DFT results

When Pd8AgAu intermetallic (P2/m) is calculated with r2SCAN, the atomic volume is 15.4 Å3/atom.